First-principles data

Within TASK, Ge1 Mo1 O4 [I4$_{1}$md] is found to have a magnetic moment of 0.33 Bohr magnetons per atom. Mo1 S4 Te1 [P2/m] ((100) biaxial strain, ε = +1%) was studied in r2SCAN, where its magnetic moment equals 0.33 Bohr magnetons per atom. TiWSi2O8 [Imm2] was studied in r2SCAN (remark: doubtful: two programs disagree under PBEsol), where its magnetic moment equals 0.17 Bohr magnetons per atom. Fe1 N1 Sr1 [P4/nmm] was studied in r2SCAN, where its magnetic moment equals 1.02 Bohr magnetons per atom. Co3 Mg1 Mn6 O16 [P3m1] was studied in r2SCAN (remark: not the ground state), where its magnetic moment equals 1.04 Bohr magnetons per atom. Zr3TiPb2O4 [Amm2] was studied in r2SCAN+rVV10, where its magnetic moment equals 0.17 Bohr magnetons per atom. Within PBEsol+SOC, Fe1 Ge3 Rh4 [P4/mmm] is found to have a magnetic moment of 0.46 Bohr magnetons per atom. MnVF6 [R-3] was studied in WC, where its magnetic moment equals 0.75 Bohr magnetons per atom. Ba2LaRuO6 [R-3] was studied in rev-vdW-DF2+SOC (remark: not the ground state), where its magnetic moment equals 0.30 Bohr magnetons per atom. Within LDA (VWN), Al1 Co2 Ge1 [P4/mmm] is found to have a magnetic moment of 0.23 Bohr magnetons per atom. Within BLYP, Ag3 Cr1 S4 [P-43m] (in the unit cell of CrAg$_{3}$Se$_{4}$) is found to have a magnetic moment of 0.15 Bohr magnetons per atom. Co7 Ga1 [Fm-3m] was studied in r2SCAN, where its magnetic moment equals 1.49 Bohr magnetons per atom. Fe3 Ni5 [P2/m] was studied in HSE06, where its magnetic moment equals 1.68 Bohr magnetons per atom. Within LDA, F1 Ru1 Se1 [P3m1] (in the unit cell of RuSF) is found to have a magnetic moment of 0.32 Bohr magnetons per atom. Within PBEsol, Co1 Ta5 [P2/m] is found to have a magnetic moment of 0.09 Bohr magnetons per atom. MnRuCoAl [F-43m] was studied in r2SCAN, where its magnetic moment equals 0.77 Bohr magnetons per atom. Co1 In1 Sc2 [Cmmm] was studied in r2SCAN (remark: doubtful: it relaxed to a cell whose proportions differ from the given one's by over 8%), where its magnetic moment equals 0.24 Bohr magnetons per atom. C2 Fe1 N2 S2 [C2/m] (-1.5% axial strain in the [100] direction) was studied in r2SCAN+rVV10+SOC (remark: not the ground state), where its magnetic moment equals 0.57 Bohr magnetons per atom. Within HSE06, Br5 Fr2 Mo1 O1 [I4mm] (in the unit cell of Fr$_{2}$MoOCl$_{5}$) is found to have a magnetic moment of 0.11 Bohr magnetons per atom. Mn2 Os1 Si1 [F-43m] was studied in HISS (remark: not the ground state), where its magnetic moment equals 2.00 Bohr magnetons per atom. Within r2SCAN+rVV10, inverse Heusler Mn$_{2}$RuSn is found to have a magnetic moment of 2.00 Bohr magnetons per atom. Fe1 Ir2 Ta1 [I-4m2] was studied in LDA (remark: not the ground state), where its magnetic moment equals 0.00 Bohr magnetons per atom. Within SCAN, B2 MnPd [Pm-3m] ((001) biaxial strain, ε = -2.4%) (remark: not the ground state) is found to have a magnetic moment of 2.30 Bohr magnetons per atom. Within HSE06, Na1 O3 Ru1 [P2$_{1}$/m] is found to have a magnetic moment of 0.20 Bohr magnetons per atom.